Q: What does r²SCAN give for a neutral As vacancy in MoAs (P63/mmc) (32-atom cell)?
A: The density of states N(E) averaged over approximately EF ± 0.4 eV is 0.545 states/eV per atom.

Q: What does PBE give for CsLaCdN₂ (Cmc2₁, No. 36) (remark: doubtful)?
A: The direction-averaged hole mass mh (harmonic mean) is 2.477 m_e.

Q: What does PBE give for the neutral Mg self-interstitial in MgCd₂S₂Se (Cm, No. 8) (-2.4% biaxial strain in the (112̄0) plane of the ordered structure, 24-atom supercell, referenced to the pure elements) (remark: doubtful: it includes the strain energy of another functional's geometry)?
A: The formation enthalpy is 1.5 eV.

Q: What does PBEsol give for N on the P site (next to 2 Al and 2 Ga) in InGa₂AlP₄ (P4̄m2, No. 115) (1 in every 16 substituted)?
A: The calculated largest gap near EF is 0.717 eV and the calculated energy separation between the highest filled and lowest empty states is 0.717 eV.

Task: estimate the LAK result for a neutral Ga-on-Al antisite (site 2 of 2) in GaAl₂Sb₃ (P3m1, No. 156) (24-atom host supercell, chemical potentials taken from the elemental phases) (remark: doubtful: it includes the strain energy of another functional's geometry).
Answer: formation enthalpy -0.1 eV

Task: estimate the LDA result for calcium cyanamide(112̄0) surface (R3̄m, No. 166) (slab thickness = 3.7 Å).
Answer: conduction band minimum below the vacuum level 1.7 eV

Q: What does HSE06 give for an isolated sheet of Bi₂TeSe₂ (C2/m, No. 12) (1-layer-thick film)?
A: The IP is 5.9 eV.

Q: What does PET-OMat-S (machine-learned potential) give for Ti2TaVO8 (Pmm2)?
A: The mean atomic volume is 18 A^3/atom.

Task: estimate the MACE-MPA-0 (machine-learned potential) result for NbWCr₂N₂(100) surface (P4/nmm, No. 129) (slab thickness = 6.0 Å).
Answer: surface energy γ 2.5 J/m^2

Q: What does PBE+D3(BJ) give for Ga₂AlSb₃ (P3m1, No. 156)?
A: The calculated energy separation between the highest filled and lowest empty states is 0.051 eV.

Task: estimate the PBE result for Co on the Ni site in B2 nickel monoaluminide (1 in every 16 substituted).
Answer: substitutional energy 0.2 eV

Q: What does PBEsol give for Ti₂NbAl₃(101̄0) surface (P3̄m1, No. 164) (slab thickness = 3.9 Å)?
A: The density of states N(E) averaged over approximately EF ± 0.2 eV is 1.060 states/eV per atom.

Task: estimate the PBEsol result for Sn₂GeSiO₈(010) surface (Cmm2, No. 35) (slab thickness = 9.6 Å).
Answer: conduction band minimum below the vacuum level 6.4 eV

Task: estimate the r²SCAN result for Si₂SnGe (P4̄m2, No. 115).
Answer: highest zone-center phonon frequency of the computed cell 387.3 1/cm and energy relative to the composition-weighted average of SiSn and SiGe in their F4̄3m forms 40.02 meV atom⁻¹

Task: estimate the LDA result for ZrTi₃N₄ (Pm3̄m, No. 221).
Answer: density of states N(E) averaged over approximately EF ± 0.4 eV 0.424 states/eV per atom

Q: What does PBE give for a neutral interstitial O atom in La₂I₃Br₃ (P3, No. 143) (24-atom host supercell, chemical potentials taken from the elemental phases) (remark: doubtful: it includes the strain energy of another functional's geometry)?
A: The formation enthalpy is -0.4 eV.